[r²SCAN] potassium sodium cadmium antimonide KNaCd2Sb2 (space group P-3m1), strontium atom occupying a potassium lattice site (Sr_K), on 1 of 4 sublattice sites: lattice parameter a = 4.920 Å, c = 8.353 Å, mean distance between the dopant and its 6 nearest neighbours = 3.548 Å, change in average atomic volume = -3.538 %
[OFR2] intermetallic TiRu3Al2 (010) surface (space group Cmmm), slab thickness = 12.7 Å: E_vac − E_F = 4.66 eV
[mBEEF] CdHg3Se2S2 (space group Cmm2): mixing energy relative to CdHg3Se4 and CdHg3S4 in the P-43m structure = 5.729 meV/atom
[r²SCAN] intermetallic TiPd2 (space group I4/mmm), gold atom occupying a titanium lattice site (Au_Ti), with 11.1% gold: lattice parameter a = 3.250 Å, c = 8.668 Å, mean distance between the dopant and its 14 nearest neighbours = 2.911 Å, change in average atomic volume = 0.265 %